Mg₈Zn₃GaSe₁₂ (Cm, monoclinic) / HSEsol / theoretical Eg^SOC 1.16 eV / decomposition energy ΔEd (compound minus competing phases) 75 meV atom⁻¹
Mg₁₆Cd₇GeSe₈S₁₆ (Pm, monoclinic) / HSEsol / theoretical Eg^SOC 2.08 eV / ρ 3.43 g cm⁻³ / decomposition energy ΔEd (compound minus competing phases) 81 meV atom⁻¹
In32Sb2Te15S31 (P1) / HSEsol / theoretical Eg^SOC 1.73 eV / ρ 4.55 g cm⁻³ / decomposition energy ΔEd (compound minus competing phases) 42 meV atom⁻¹
PdTi3Sn12O32 (Fmmm) / r2SCANh / theoretical Eg^SOC 2.91 eV / ρ 6.54 g cm⁻³ / decomposition energy ΔEd (compound minus competing phases) 27 meV atom⁻¹
Ba₁₆CuAl₆TaSb₈S₄₀ (Cm, monoclinic) / HSEsol / theoretical Eg^SOC 1.70 eV / ρ 4.25 g cm⁻³ / decomposition energy ΔEd (compound minus competing phases) 17 meV atom⁻¹
AgAu₃Sc₄O₈ (Pmma, orthorhombic) / HSE06 / theoretical Eg^SOC 2.91 eV / ρ 7.55 g cm⁻³ / decomposition energy ΔEd (compound minus competing phases) 4 meV atom⁻¹
FeGeSi₃₀ (P1, triclinic) / HSE06 / theoretical Eg^SOC 1.21 eV
Ag₁₆Cu₈SbO₄(PO₄)₇ (P1, triclinic) / HSE06 / theoretical Eg^SOC 1.37 eV
Sr19Ga2Sn19O40 (C2) / HSE06+D3 / theoretical Eg^SOC 0.40 eV / ρ 5.02 g cm⁻³ / decomposition energy ΔEd (compound minus competing phases) 241 meV atom⁻¹
Ti₁₆Ge₈O₄₇Te (P1, triclinic) / HSE06 / theoretical Eg^SOC 3.23 eV / ρ 2.59 g cm⁻³ / decomposition energy ΔEd (compound minus competing phases) 67 meV atom⁻¹
Ga₁₂SbAs₂P₉ (Cm, monoclinic) / HSE06 / theoretical Eg^SOC 1.27 eV
Sr21Zn41Si3P40 (P3) / LAK / theoretical Eg^SOC 0.46 eV
Ca₈AuTa₁₅O₄₈ (P1, triclinic) / r2SCANh / theoretical Eg^SOC 2.98 eV / ρ 7.22 g cm⁻³ / decomposition energy ΔEd (compound minus competing phases) 101 meV atom⁻¹
TlAg₁₄In₇Ga₆O₂₈ (P3̄, trigonal) / r2SCANh / theoretical Eg^SOC 1.47 eV / ρ 7.42 g cm⁻³ / decomposition energy ΔEd (compound minus competing phases) 42 meV atom⁻¹
Ba₈Ca₃HgSe₄O₂₄ (Pm3̄m, cubic) / r²SCAN / theoretical Eg^SOC 1.68 eV
Hf₁₅WO₃₂ (P1, triclinic) / HSE06 / theoretical Eg^SOC 2.66 eV
Li10Mg4MoN8 (I-4m2) / HSEsol / theoretical Eg^SOC 3.03 eV / ρ 2.66 g cm⁻³ / decomposition energy ΔEd (compound minus competing phases) 83 meV atom⁻¹
Y4Ta12O35S (P1) / r2SCANh / theoretical Eg^SOC 3.21 eV / ρ 7.98 g cm⁻³ / decomposition energy ΔEd (compound minus competing phases) 33 meV atom⁻¹
Hf₇AsO₁₆ (P1, triclinic) / HSE06 / theoretical Eg^SOC 3.43 eV
Ca6C9H9I2Br10 (P-3) / HSE06 / theoretical Eg^SOC 3.24 eV
Y₁₁Al₂₃Ge₂N₃₆ (P1, triclinic) / r2SCANh / theoretical Eg^SOC 1.55 eV / ρ 4.22 g cm⁻³ / decomposition energy ΔEd (compound minus competing phases) 121 meV atom⁻¹
ordered K₀.₇₅Na₀.₂₅CuSe (P3̄m1, trigonal), gap: HSE06, wavelength: 589, thickness: 500 / HSE06 (with r2SCAN's spin-orbit coupling added) / theoretical Eg^SOC 1.33 eV / theoretical offset of the smallest direct gap above the band gap in the presence of spin-orbit interaction 0.00 eV
Li₁₁CuZr₄Nb₄Te₈O₄₈ (P1, triclinic) / r2SCANh / theoretical Eg^SOC 1.44 eV / ρ 5.31 g cm⁻³
PbZn₃₁Te₃₂ (P4̄m2, tetragonal) / HSE06 / theoretical Eg^SOC 1.09 eV